* ordered YTiSn0.75Ge0.25 in #107: HSE magnetic moment 0.22 μB/atom
* magnesium metastannate in #62: r2SCAN+rVV10 volume 10.9 Å³/atom
* thorium nitride bromide in #129: r²SCAN lattice constant a 4.072 Å, lattice constant c 8.143 Å, density 8.019 g/cm³, mean distance to the nearest neighbour 2.677 Å, shortest distance from N to its first shell of neighbours 2.342 Å, longest distance from N to its first shell of neighbours 2.342 Å [lab value: a = 4.11, c = 7.468 Å (PbFCl type)]
* CrC in Cmcm, on the lattice of CrB: PET-OMat-S (machine-learned potential) (remark: without LO-TO splitting) highest zone-center phonon 435 cm-1